{"compound": "amorphous phase of In-Ga-Zn-O with 3:1:2 cation stoichiometry", "system": "O atom (bonded to 3 In and 1 Zn; 3.94 Å from the defect) at interstitial H (charge -1; as a hydroxyl; nearest metals In at 2.5 Å, In at 2.6 Å, Zn at 2.6 Å, Zn at 2.7 Å and Zn at 2.7 Å)", "method": "LAK on r²SCAN geometries", "remark": "such values missed their lab check; a learned potential made the glass; metals trap two of the electrons, and in HSE06 such forms are almost never as stable as charge +1; includes a lasting rearrangement of the glass", "oxygen-17 quadrupolar coupling C_Q [MHz]": -1.90}
{"compound": "hydroxylated α-Al2O3(0001), with 5.1 terminal OH and 5.1 bridging OH per nm²", "system": "recoil ejection of OH from the surface, kick along the outward normal to the group OH as a whole, which has 1 O-Al bond to the surface and whose O lies 0.61 Å below the highest atom, 1.37 nm² cell at 0 K", "method": "r²SCAN+rVV10 on r²SCAN geometries", "remark": "not checked against measurements", "unrelaxed binding energy of OH (cost of removal as a neutral unit, all atoms fixed) [eV]": 5.97}